1. Hf4RhPd [P4/mmm]: r2SCAN+SOC calculated band gap Eg 0.00 eV
2. ScCu4Cd [F-43m], +2.4% biaxial strain in the (110) plane, other dimensions held: r²SCAN softest optical mode frequency at q = 0 (negative if unstable) 106.6 1/cm
3. V2Al [I4/mmm]: r²SCAN atomic volume 14.0 Å^3/atom
4. Al2O3 [Cmc21], +3% biaxial strain in the (001) plane: r²SCAN energy difference ΔE with respect to the unstrained lattice 18.11 meV per atom, ⟨σ∥⟩ (tension positive) 7.538 GPa
5. r-BS [R-3m]: r2SCAN+D3(BJ) (remark: doubtful: the cell may not be fully relaxed) atomic volume 13.5 Å^3/atom
6. YSnAs2 [P4/mmm]: r²SCAN (remark: doubtful: the cell and its end members may not have kept one structure) excess enthalpy over a mechanical mixture of Fm-3m SnAs and Fm-3m YAs 93.36 meV per atom
7. CaAuO2 [C2/m]: r²SCAN atomic volume 14.1 Å^3/atom
8. CsAuZnTe2 [Cmme]: r²SCAN softest optical mode frequency at q = 0 (negative if unstable) 27.22 1/cm